{"compound": "Ti5Al11", "space_group": "P4mm", "method": "r²SCAN", "volume [Å³/atom]": 16}
{"compound": "NiPtSi4", "space_group": "P21212", "method": "PBEsol", "volume [Å³/atom]": 15}